{"compound": "the asymmetric 48.2° grain boundary (5 -7 1)/(-1 -1 1) (Σ15) in CsCl-type NiAl", "method": "DFT (r2SCAN)", "excess volume per area [Å]": 0.32, "shortest Al-Al distance [Å]": 2.54, "shortest Al-Ni distance [Å]": 2.28, "shortest Ni-Ni distance [Å]": 2.28}